* amorphous InGaZnO4 of low density (4.75 g/cm³): r2SCAN meta-GGA (remark: a learned potential made the glass; not checked against measurements) mean electron effective mass 0.307 m_e
* amorphous In-Ga-Zn-O (In:Ga:Zn = 1:3:2), Zn atom (bonded to 4 O at 1.91 to 2.03 Å), quenched, defect-free, sample ID 7: HSE06 on r²SCAN geometries (remark: such values missed their lab check; a learned potential made the glass) quadrupole coupling C_Q of ⁶⁷Zn -16.2 MHz
* RhO(CH2CHCHCH2) adsorbed on the Rh(111) surface: rev-vdW-DF2 (remark: this method missed its lab check) formation energy (against Rh(s), CH4(g), H2O(g) and H2(g)) 4.25 eV
* amorphous In-Ga-Zn-O (In:Ga:Zn = 2:1:1), In atom (bonded to 5 O; 3.95 Å from the defect) at interstitial H (charge -1; as H on metal; nearest metals Zn at 1.6 Å, In at 2.0 Å, In at 2.4 Å, Zn at 2.8 Å and Ga at 3.7 Å): r2SCAN meta-GGA (remark: not checked against measurements; a learned potential made the glass; usually not the lowest form at this charge; includes a lasting rearrangement of the glass; without the cell's charged background, about 0.2 eV higher per unit of positive charge; with the core hole its sign may differ) initial-state In 1s binding-energy shift (relative to its element's mean in the defect-free film) -0.10 eV, initial-state In 1s binding-energy shift (relative to the same atom without the defect) 0.00 eV
* baddeleyite-type HfO2, Tc substitutional on Hf, μ_tot(q = +2) = 1 μB, μ_tot(q = +1) = 2 μB: DD-r²SCAN (remark: such values missed their lab check) relaxation energy (charge +2, from the geometry of charge +1) 0.94 eV, Huang Rhys factor (charge +2, from the geometry of charge +1) 23, effective phonon energy (charge +2, along the +2/+1 configuration coordinate) 34 meV, relaxation energy (charge +1, from the geometry of charge +2) 1.03 eV, Huang Rhys factor (charge +1, from the geometry of charge +2) 26, effective phonon energy (charge +1, along the +2/+1 configuration coordinate) 34 meV
* aqueous [Co(C2H4O7P2)(H2O)4]²⁻, octahedral, quartet, ligand bound by 2 phosphoryl O, protonated at alcohol O; ligand, in any protonation state: 1-hydroxyethane-1,1-diphosphonate: B3LYP-D4/C-PCM with no outer waters O-H bond length of the most positive H 0.971 Å, zero-point energy 481.5 kJ/mol, coordination number of Co 6
* gaseous SnHI3, name: hydridotriiodotin: ωB97M-V//ωB97X-D3(BJ) I 5p share of the extra electron's orbital in the relaxed anion 53 %, Sn 5s share of the extra electron's orbital in the relaxed anion 26 %, Sn 5p share of the extra electron's orbital in the relaxed anion 15 %, root-mean-square radius of the extra electron's orbital in the relaxed anion 2.8 Å
* amorphous In2O3 (a-In2O3), In atom (bonded to 6 O at 2.13 to 2.29 Å) (the higher in coupling of 2 such), quenched, defect-free, sample ID 4: HSE06 on r²SCAN geometries (remark: such values missed their lab check, which had only other elements; a learned potential made the glass) quadrupole coupling C_Q of ¹¹⁵In 196 MHz